Calculations on an O vacancy with 2 N in place of 2 O beside it near the interface of SiO2 on the polar faces of GaN (0.7 Å into the amorphous SiO2 from interface 1, the Ga face, (0001), of GaN against SiO2) with TASK (remark: one site in one model; one charge is only metastable; involves a charge at which two N have bonded as N2 or its anion; the defect moves or rebonds away from this site; includes a wider rearrangement of the stack; the same calculation in HSE06 missed its lab check) yield a transition level above valence band of GaN (+2/+1) of -0.11 eV.